With HSE06 ΔSCF on r2SCAN+rVV10 geometries, we obtain for a surface Zn atom (bonded to 3 O, and to N of the adsorbate; 0.1 Å above the adsorbate-free surface's top heavy atom; one of 2 alike) beside the adsorbed product of the step N2H4 → NHNH2* + H* (N2H4 dissociates at a bond to H) on ZnO(10-10) (wurtzite, clean surface) (adsorbate coverage of 0.75 per nm²) (remark: its calibration, in a metal, may not carry over; the product may have lower forms) a core-level Zn 2p3/2 binding energy (from the vacuum level of the adsorbate-free surface, calibrated to one measured line) of 1026.17 eV.
Calculations on a freestanding (0001) thin film (t = 2 nm) of trigonal Cu-Al compound Cu2Al3 [P-3m1] (20 atomic planes, Al termination top and bottom, bulk-truncated d_12(Al–Cu) = 0.95 Å, 300 K, I ∥ [1-100]) with DFT (r2SCAN) (remark: not checked against measurements; magnetic here, unlike the bulk, perhaps spuriously; another spin state competes) yield a ballistic conductance per width (Fermi level shifted by -0.2 eV) of 15.7 G₀/nm, a ballistic conductance per width (Fermi level shifted by -0.1 eV) of 15.6 G₀/nm, a ballistic conductance per width (Fermi level shifted by +0.1 eV) of 14.8 G₀/nm and a ballistic conductance per width (Fermi level shifted by +0.2 eV) of 14.4 G₀/nm.
Calculations on a Ga atom (bonded to 5 O; 3.66 Å from the defect) at an O vacancy holding one H (charge -1; as H on metal; the missing O was bonded to 2 In and 1 Zn; nearest metals In at 1.5 Å, In at 1.8 Å, Zn at 2.1 Å, Ga at 3.3 Å and Zn at 3.5 Å) in amorphous InGaZnO4 of low density (5.24 g/cm³) with DFT (r2SCAN) (remark: such values missed their lab check; a learned potential made the glass; it may ionize in a larger cell; metals trap two of the electrons, and in HSE06 such forms are almost never as stable as charge +1) yield a quadrupole coupling C_Q of ⁷¹Ga of 13.8 MHz and a field-gradient asymmetry η of 0.82.
With HSE06-D3(BJ)//r2SCAN+rVV10 with a CCSD(T) cluster correction, we obtain for the etch step (*O)3SiF + HCl(g) + NH3(g) → (*O)2SiClF + *OH + NH3(g) (HCl breaking the Si-O back bond, with NH3 as the proton's relay) on amorphous SiO2 surface with a coverage of 4.1 OH/nm² (reacting Si: initial d(Si-F) = 1.58 Å, d(Si-O) = 1.60, 1.61, 1.63 Å, 1.63 Å bond broken, 1.45 nm² supercell) (remark: r2SCAN+rVV10 missed its lab check on barriers; a higher saddle may lie on the way; a proton is already shared or passed in the adsorbed state; one patch of a glass that a learned potential made; one site of one small amorphous model; the reference surface relaxed to a lower form; the saddle covers only a later part of the step; the surface is metastable, as it has a lower form) an activation barrier (from the adsorbed state) of 1.60 eV.